First-principles data

We ran LAK on r2SCAN geometries on an O atom (bonded to 1 In, 2 Ga and 1 Zn; 3.40 Å from the defect) at interstitial H (charge -1; as H on metal; nearest metals Ga at 1.7 Å, Zn at 1.8 Å, Zn at 2.6 Å, In at 3.0 Å and Ga at 3.1 Å) in a-InGaZnO4 obtained at a quenching rate of 270 K ps⁻¹ (remark: such values missed their lab check; a learned potential made the glass; usually not the lowest form at this charge) and found that its NQCC C_Q for ¹⁷O is 0.88 MHz.